Simulation summary

Compound; Space group; System; Theory; Remark; Result
trigonal MoP3TaW; P3m1; uniaxially strained by +3% along [0001]; LDA; doubtful: the k-mesh, or the interpolation on it, may be too coarse; DOS near EF (about ±0.2 eV) 0.432 states/eV per atom
tetragonal Cd2CrO4; I4/mmm; P = 15 GPa; PBEsol; -; "DOS near EF (about ±0.2 eV) 0.290 states/eV per atom; spin polarisation in the vicinity of the Fermi level 80.22 %; largest on-site spin moment 1.343 Bohr magnetons"
tetragonal CoFeGa2; P4/mmm; uniaxially strained by -2.4% along [110]; PBE; -; "DOS near EF (about ±0.2 eV) 0.728 states/eV per atom; mean Fermi velocity ⟨vF⟩ 2.697 10⁵ m/s; spin polarisation in the vicinity of the Fermi level -56.17 %; largest on-site spin moment 0.588 Bohr magnetons"
Cd3ZnO4; Pm-3m; -; PBEsol; doubtful; DOS near EF (about ±0.2 eV) 0.051 states/eV per atom
hexagonal InNi2; P63/mmc; -; SCAN; doubtful: the average over energy may be far from the value at the Fermi level itself, and can even change the other way; DOS near EF (about ±0.2 eV) 0.651 states/eV per atom
hexagonal MnNiP; P-62m; -; revTPSS; -; "DOS near EF (about ±0.2 eV) 0.537 states/eV per atom; spin polarisation in the vicinity of the Fermi level -62.64 %; largest on-site spin moment 2.269 Bohr magnetons"
monoclinic Ge3Pt4Si; Pm; ε_biax = +3% in the (100) plane; r2SCAN; -; "DOS near EF (about ±0.2 eV) 0.310 states/eV per atom; E(ε) − E(0) 18.28 meV atom⁻¹; mean biaxial stress (tension positive) 5.915 GPa"
TiCoNiSi6; I4mm; +4.5% uniaxial strain along [100]; PBE; doubtful: the k-mesh, or the interpolation on it, may be too coarse; DOS near EF (about ±0.2 eV) 0.359 states/eV per atom
B11 TiAg; P4/nmm; +1.6% biaxial strain in the (110) plane, other dimensions held; PBEsol; -; "DOS near EF (about ±0.2 eV) 0.485 states/eV per atom; mean Fermi velocity ⟨vF⟩ 3.684 10⁵ m/s; E(ε) − E(0) 6.055 meV atom⁻¹; mean biaxial stress (tension positive) 3.835 GPa"
cubic BInLi3; Pm-3m; -; PBE; doubtful; DOS near EF (about ±0.2 eV) 0.540 states/eV per atom
orthorhombic AuBa2S4Sb; Pmmm; -; LAK; -; DOS near EF (about ±0.2 eV) 0.191 states/eV per atom
hcp indium; -; starting from hexagonal close packing; PW91; -; DOS near EF (about ±0.2 eV) 0.469 states/eV per atom
Cr4MnFeB4; P4/m; -; LDA; -; "DOS near EF (about ±0.2 eV) 0.869 states/eV per atom; spin polarisation in the vicinity of the Fermi level -4.30 %; largest on-site spin moment 1.412 Bohr magnetons"
orthorhombic OSTa; Pmn21; -; LAK; -; DOS near EF (about ±0.2 eV) 0.439 states/eV per atom
CoCuInSb; Pmn21; -1.2% biaxial strain in the (001) plane; PBE; -; "DOS near EF (about ±0.2 eV) 0.630 states/eV per atom; E(ε) − E(0) 2.588 meV atom⁻¹; mean biaxial stress (tension positive) -1.979 GPa"
Ge3Sn; Fm-3m; on the lattice of Ni3Sn; PW91; -; "DOS near EF (about ±0.2 eV) 0.420 states/eV per atom; mean Fermi velocity ⟨vF⟩ 14.61 10⁵ m/s"
trigonal CaLa2Zr; P-3m1; -; PBEsol; -; "DOS near EF (about ±0.2 eV) 1.195 states/eV per atom; mean Fermi velocity ⟨vF⟩ 2.648 10⁵ m/s"
tetragonal NbSe5Ta; I4mm; -; optB86b-vdW; -; DOS near EF (about ±0.2 eV) 0.527 states/eV per atom
γ′-tetranickel nitride; -; -; r2SCAN; -; "DOS near EF (about ±0.2 eV) 1.407 states/eV per atom; spin polarisation in the vicinity of the Fermi level -72.84 %; largest on-site spin moment 0.822 Bohr magnetons"
orthorhombic AuITe2; Pmma; ε_biax = -3% in the (010) plane; SCAN; doubtful; DOS near EF (about ±0.2 eV) 0.100 states/eV per atom
hexagonal CdNi2Si; P63/mmc; -; PBEsol; -; DOS near EF (about ±0.2 eV) 0.483 states/eV per atom
orthorhombic AuPdSn8; C222; strained +3.38% in shear between [001] and [100]; LDA; doubtful; DOS near EF (about ±0.2 eV) 0.445 states/eV per atom
cubic Mg2Sb; Fm-3m; -; WC; -; "DOS near EF (about ±0.2 eV) 0.667 states/eV per atom; mean Fermi velocity ⟨vF⟩ 7.687 10⁵ m/s"
monoclinic Ge3Ni2Pd2Si; Pm; ε_biax = +3.6% in the (001) plane; PBE; -; "DOS near EF (about ±0.2 eV) 0.299 states/eV per atom; E(ε) − E(0) 18.16 meV atom⁻¹; mean biaxial stress (tension positive) 5.104 GPa"